First-principles data

Q: What does SevenNet-l3i5 (machine-learned potential) give for Pb5SnS4Se2 (P-3m1)?
A: The lowest zone-center optical phonon frequency (negative if imaginary) is -37.90 cm⁻¹.